First-principles data

compound  space group  system  experimental value  functional  result
alpha-WSi$_{2}$  -  -1.2% (001) biaxial strain  WSi2 (hexagonal, P6222): band gap 0.4 eV (film, thermal gap from intrinsic region above 800 K, metastable phase, sheet resistivity vs temperature)  LAK  theoretical band gap 0.00 eV
orthorhombic PtSi  Pnma  +1% (001) biaxial strain  -  PBEsol  DOS within ~0.2 eV of E$_{F}$ 0.240 states/eV per atom